We ran vdW-DF-cx on LuBi2O4Br [P4/mmm, tetragonal] and found that its density is 9.11 g/cm^3 and its energy relative to the most stable decomposition products is -47 meV atom⁻¹. When Gd2InGe2 [P4/mbm, tetragonal] is calculated with GGA-PBE, the bulk modulus is 62 GPa. We ran r2SCAN+rVV10 on Cs2Cd3SnAs4 [Cm, monoclinic] and found that its magnetization M is 0.0 Bohr magnetons per atom. We ran r2SCAN+U on LiMnF3 [R3c, rhombohedral] and found that its largest site-resolved magnetic moment is 4.23 Bohr magnetons, its saturation magnetisation μ_0M_s is 0.00 T and its magnetic energy difference ΔE = E_other − EFM (lowest-energy other order) is -15 meV per magnetic atom.